Computed values

r²SCAN+rVV10 run on clean Ta(110) surface after uptake of 3.3 Cl atoms/nm², reaction 1/2 Cl2(g) → Cl(surface), lateral cell area of 0.92 nm² (remark: this method missed its lab check) finished: mean reaction energy between zero coverage and this coverage = -3.80 eV, average reaction energy from 1.1 per nm² to this coverage = -3.84 eV
rev-vdW-DF2 run on bare Si(001)-2×1, band of the rock of BH2 bonded to Si and Sn (one mode per cell) at the reacting site after the step BH3(g) → BH2* + H* (at the two atoms of one dimer (bare Si and bare Sn)), lateral cell size 2.4 nm² (remark: not checked against measurements; the product may have lower forms) finished: out-of-plane IR intensity per cell = 0.0 km/mol
LAK on r²SCAN geometries run on non-crystalline In–Ga–Zn oxide with [In]:[Ga]:[Zn] = 2:1:2, In atom (bonded to 6 O at 2.10 to 2.27 Å), quenched sample no. 5, free of defects (remark: such values missed their lab check, which had only other elements; a learned potential made the glass) finished: ¹¹⁵In NQCC (C_Q) = 179 MHz
hybrid DFT (HSE06) run on HZO (space group Cmmm), Co on the Hf site (Co_Hf) (remark: this method missed its lab check on levels) finished: full width at half maximum of the emission band at 300 K for electron capture at charge -1 = 0.70 eV
PBE0-D3(BJ)/SMD//B3LYP-D4 run on aqueous reaction Si(CH3)2(OSiH3)(C(CH3)3) + H3PO4 → Si(CH3)2(C(CH3)3)(OP(O)(OH)2) + SiH3(OH), 1 molar in pure water, molecules treated as undissociated, explicit solvent omitted (remark: checked against only a few measurements) finished: free-energy change ΔG from reactants to products at 25 °C = -2.3 kJ mol⁻¹
PBEsol on HSE06 geometries run on wurtzite aluminum nitride (space group P6_3mc), Zr on the Al site (Zr_Al), charge 0, spin 1/2, about Cs symmetry, nucleus: Al with 4 N at 1.87 to 1.91 Å, 3.3 Å from the atom with the most spin (remark: the isotropic part lacks core polarization) finished: isotropic hyperfine parameter a for ²⁷Al = 20.9 MHz, ²⁷Al anisotropic hyperfine constant b (A∥ = a + 2b) = 1.58 MHz
PBEsol on r²SCAN geometries run on an extra Rh atom in amorphous Ge2As3Se5, charge -1, Fermi level at mid-gap, mean over cells' lowest sites (remark: not checked against measurements; a learned potential made the glass; the guest binds to a flaw of the glass in some cells; the glass settled further in some cells) finished: solution energy relative to bulk Rh = -0.39 eV, solution energy relative to a free Rh atom = -7.07 eV
RPBE//rev-vdW-DF2 run on I on PtSi(011) (b < a < c), Si-terminated and precovered with 17.7 Pt adatoms/nm², simulation cell of 1.58 nm² in the surface plane (remark: the same calculation in rev-vdW-DF2 missed its lab check on clean surfaces) finished: surface binding energy of the adsorbate, Eb (negative if bound) = -2.23 eV, ΔE_ads relative to the clean surface (positive = weaker adsorption) = 0.09 eV
ωB97M-V//r²SCAN+rVV10 run on Cl-terminated (-111) surface of monoclinic HfO2 with 9.2 Cl atoms per nm², ligand transfer Cl* + CF3COOH → CF3COO* + HCl, which hands CF3COO to a top Hf atom (originally bonded to 4 O and 3 Cl), lateral cell area of 1.31 nm² (remark: not checked against measurements; includes the strain of a crowded layer) finished: E_ads before reaction (negative = bound) = -0.54 eV, energy of reaction from isolated reactants to desorbed products, with the surface in its most stable structure found = -0.52 eV
binary-encounter-Bethe (BEB) theory on G0W0 levels//ωB97X-D3(BJ) run on gaseous BBr2, name: boron dibromide (remark: not checked against measurements) finished: total electron-impact ionization cross section at 10 eV = 0.147 Å², total electron-impact ionization cross section at 12 eV = 0.539 Å², total electron-impact ionization cross section at 15 eV = 2.13 Å², total electron-impact ionization cross section at 20 eV = 4.79 Å², total electron-impact ionization cross section at 30 eV = 7.99 Å², total electron-impact ionization cross section at 50 eV = 10.1 Å²
r²SCAN with HSE06 band edges run on tetragonal InAlP2 (space group P-4m2), Pb on the Al site (Pb_Al) (remark: such peaks were too low in GaN; this method missed its lab check on levels) finished: Eem (radiative h⁺ capture, initial charge 0) = 1.14 eV
RPBE//rev-vdW-DF2 run on the reaction Ni(CO)* → Ni* + CO* on Si-terminated NiSi2(111) precovered with 10.4 Si per nm², 1.15 nm² cell (remark: the surface itself rearranges; it binds differently on the clean surface; the clean surface's value is doubtful) finished: change in transition-state energy from the clean surface, with both energies relative to the gas = 0.55 eV
rev-vdW-DF2 run on SiHCl3 adsorbed on Ni-terminated δ-Ni2Si(100) (axes b < a < c) precovered with 2.9 PF3 per nm², 1.05 nm² cell (remark: the layer rearranges into a higher form than its reference, and a lower one may exist; an adsorbed state may be short-lived; it may split as it lands) finished: q_ads (Bader) = -0.07 e, work function change upon adsorption, ΔΦ = 0.16 eV, top harmonic vibrational frequency of the adsorbed species = 1857 cm⁻¹
hybrid DFT (HSE06) run on bixbyite In2O3 (space group Ia-3), Ga on In's site next to a vacancy of In, on the In site with 6 O neighbours at a mean 2.19 Å and the In site with 6 O neighbours at a mean 2.19 Å, net spin 1 μB at charge -2 and 0 μB at charge -3, in a metastable form at charge -3 (remark: one charge is never the lowest (negative U); the carrier changes its orbital on the way; the host also self-traps holes; such barriers missed their lab check, and real ones can be far lower) finished: Marcus barrier for valence-band hole capture by the -3 charge state = 0.18 eV
CCSD(T)//ωB97X-D3(BJ) run on the gas-phase dissociative ionization e⁻ + HfCl4(OH2) → HfCl4 + H2O⁺ + 2 e⁻ (remark: not checked against measurements) finished: reaction threshold energy from thermochemistry at 0 K = 13.18 eV
DFT (PBEsol) run on clean Ru(0001), band of the antisymmetric C-H stretch of CH3 bonded to N (2 modes per cell) at the reacting site before the step NMe2* → MeN=CH2* + H* (earlier: NMe2 is adsorbed alone), lateral cell size 1.0 nm² (remark: not checked against measurements) finished: out-of-plane IR intensity per cell = 0.0 km/mol
HSE06 on r²SCAN geometries run on amorphous form of InGaZnO4, In atom (neighbours O at 2.09, 2.12, 2.13 and 2.24 Å; H at 2.12 Å; nearest metal Ga at 3.27 Å; 2.12 Å from the defect) at an O vacancy holding one H (charge 0; as H on metal; the missing O was bonded to 3 In and 1 Zn; nearest metals Zn at 1.8 Å, In at 1.9 Å, In at 2.3 Å, In at 2.3 Å and Ga at 3.5 Å) (remark: a learned potential made the glass; it may ionize in a larger cell; this form is never the stable one in HSE06) finished: site-projected s spin magnetisation (PAW sphere) = 0.014 electrons, p component of the local spin magnetization in the PAW sphere = 0.015 electrons, d spin density integrated over the atom's PAW sphere = 0.004 electrons
DFT (r2SCAN) run on layered hexagonal (held flat) AlN with Ca on 16.7% of the cation sites and Hf on 16.7% of the cation sites, clamped to the wurtzite phase's (0001) plane at 0% biaxial strain, one quasi-random Al32Ca8Hf8N48 cell (remark: not checked against measurements) finished: total energy relative to the wurtzite-structure film = 321.1 meV per formula unit
r²SCAN+rVV10 run on a 4-atom Ru cluster on β-Si3N4(10-10) with 4.5 NH2 and 4.5 NH per nm² (remark: this method missed its lab check; reactions weren't searched for, so a lower one may exist) finished: energy of a surface-bond-breaking form relative to the ground-state intact form = -0.28 eV
HISS run on 4H-silicon carbide, Mg–F complex (Mg_Si–F_i), k configuration on the Si sublattice, M(q = +1) = 2 μ_B, M(q = 0) = 1 μ_B (remark: the spin is unsure; such values missed their lab check) finished: E_rel (q = +1, from the q = 0 geometry) = 0.50 eV, Huang-Rhys parameter for charge state +1, from the relaxed geometry of charge state 0 = 14, ħω_eff, charge state q = +1, along the +1/0 configuration coordinate = 32 meV, E_rel (q = 0, from the q = +1 geometry) = 0.62 eV, Huang-Rhys parameter for charge state 0, from the relaxed geometry of charge state +1 = 16, ħω_eff, charge state q = 0, along the +1/0 configuration coordinate = 34 meV
r²SCAN+rVV10 run on initially adsorbate-free monoclinic ZrO2(001) (restructured, HF uptake of 11.2 molecules nm⁻²), lateral cell area of 1.07 nm² (remark: a rebuilt layer, which a real surface needn't reach; from a provisional projection) finished: ⟨ICOHP⟩ of intact O–Zr back bonds, before modification, surface O sites taking up 1 added H = -6.62 eV, mean ICOHP of the intact O–Zr back bonds after modification, for surface O bonded to 1 added H = -4.58 eV
ωB97X-D3(BJ) run on the gas-phase oxidative addition Rh(MeCp) + CH3OH → RhH(CH3O)(MeCp) finished: partial charge on the product's rhodium atom (Hirshfeld scheme) = 0.34 e
r²SCAN+rVV10 run on GaN (0001) face bearing H2O on one in four first-layer Ga atoms and OH on all the others, once it has adsorbed 3.8 HCl/nm², lateral cell area of 1.05 nm² (remark: a rebuilt layer, which a real surface needn't reach; the polar slab has an unscreened field; the starting surface has a lower form) finished: Bader charge before modification (mean), lifted surface N bonded to 2 added H = -1.66 e, mean q_Bader(N) after modification, lifted surface N bonded to 2 added H atoms = -1.16 e, N–Ga bond length before modification, averaged over the intact back bonds of raised surface N bonded to 2 added H = 1.945 Å, average post-modification N–Ga bond distance over the unbroken backbonds of lifted surface N coordinated to 2 added H = 2.028 Å
DFT (r2SCAN) run on TaC (space group Fm-3m), in shear on (111) along [11-2], other stresses relaxed (remark: this method missed its lab check; in r2SCAN an instability sets in before the peak) finished: ideal shear strength (ISS) taken as the first peak in true stress = 59.3 GPa, theoretical shear strength normalised by the shear modulus = 0.221
rev-vdW-DF2 run on CH3O adsorbed on (111)-oriented iridium after prior adsorption of 1.9 C₅H₅ groups per nm², simulation cell of 1.61 nm² in the surface plane (remark: this method missed its lab check on clean surfaces; the layer has a lower arrangement that the search missed; the clean surface's cell may differ in width) finished: ΔE_ads relative to the clean surface (positive = weaker adsorption) = -0.04 eV
DD-r²SCAN run on alpha-quartz silica, C–vacancy complex (C_Si–V_O), total magnetic moment 0 μB for q = 0 and 1 μB for q = -1, metastable configuration at q = -1 (remark: such values missed their lab check) finished: E_rel (q = 0, from the q = -1 geometry) = 2.24 eV, Huang-Rhys parameter for charge state 0, from the relaxed geometry of charge state -1 = 80, ħω_eff, charge state q = 0, along the 0/-1 configuration coordinate = 25 meV, ħω_eff, charge state q = -1, along the 0/-1 configuration coordinate = 25 meV, free-to-bound emission linewidth at 0 K (hole capture in charge state -1) = 0.66 eV
LAK on r²SCAN geometries run on non-crystalline In–Ga–Zn oxide with [In]:[Ga]:[Zn] = 1:2:1, O atom (bonded to 2 Ga and 1 Zn at 1.83 to 1.99 Å), quenched sample no. 6, free of defects (remark: such values missed their lab check; a learned potential made the glass) finished: ¹⁷O quadrupole coupling constant (C_Q) = -4.65 MHz
PBE0-D3(BJ)//ωB97X-D3(BJ) run on homogeneous gas reaction in which HfH2(CH3O)2 and BH3 swap ligands to yield HfH3(CH3O) and BH2OCH3 (remark: not checked against measurements) finished: 298 K reaction enthalpy = 46.2 kJ mol⁻¹
DFT (r2SCAN) run on Mg_i in amorphous Ru50Ti50, relaxed from the largest voids, site-averaged (remark: this method missed its lab check; a learned potential made the glass; single hops understate the barrier to diffusion) finished: lowest hopping barrier (single jump) = 0.80 eV
r²SCAN with a full core hole run on non-crystalline In–Ga–Zn oxide with [In]:[Ga]:[Zn] = 3:1:2, random O atom, defectless (remark: such values missed their lab check; a learned potential made the glass) finished: 56-site average of the O K-shell photoabsorption threshold Eth (0.25 Mb crossing, 1 eV smearing, calibrated to the experimental ZnO peak position) = 531.81 eV, O K-edge XANES onset energy (minimum across 56 sites, 0.25 Mb cross-section criterion, 1 eV broadening, energy scale aligned with the measured ZnO peak) = 530.92 eV, maximum O K-edge absorption onset over 56 sites (cross-section threshold 0.25 Mb, 1 eV broadening, calibrated to the measured ZnO peak) = 532.91 eV, 1σ spread in the O K-edge onset energy across 56 sites = 0.45 eV, site-averaged oxygen K-edge X-ray absorption onset for the 3 atoms bound to 2 indium and 1 gallium (taken at 0.25 Mb after 1 eV broadening and calibration to the experimental peak of ZnO) = 531.73 eV, mean O K-edge NEXAFS onset of the 4 sites having 2 In, 1 Ga and 1 Zn as bonded neighbours (threshold of 0.25 Mb, spectra broadened by 1 eV and calibrated to the experimental peak of ZnO) = 532.10 eV
HSE06 on r²SCAN geometries run on amorphous In-Ga oxide (In:Ga = 1:1), O atom (bonded to 2 In and 1 Ga; 3.73 Å from the defect) at an O vacancy holding two H (charge +2; as one H on metal and a hydroxyl; the missing O was bonded to 2 In and 1 Ga; nearest metals Ga at 1.8 Å, In at 2.3 Å, In at 2.9 Å, In at 3.7 Å and Ga at 3.7 Å) (remark: such values missed their lab check; a learned potential made the glass) finished: ¹⁷O quadrupole coupling constant (C_Q) = 5.03 MHz
rev-vdW-DF2 with HSE06 band edges run on cubic Mg3CdTe4 (space group P-43m), Cu interstitial (Cu_i), ordered alloy, chemical potentials referenced to the elemental phases (remark: a lower state may be missing; not checked against measurements) finished: defect formation energy E^f for a mid-gap Fermi level = 0.99 eV, q minimizing the formation energy E_f(q) at EF = Eg/2 above the VBM = 1 e